First-principles data

1. FeSi (iron monosilicide) in F-43m, cubic: PBEsol volume 17 Å3/atom
2. CaMgSb in I4/mmm, tetragonal, [001] axis strained uniaxially by -1%: r²SCAN electronic density of states near the Fermi level (within about 0.2 eV) 0.207 states/eV per atom, E(ε) − E(0) 0.840 meV per atom, axial stress under uniaxial loading (tensile positive) -0.972 GPa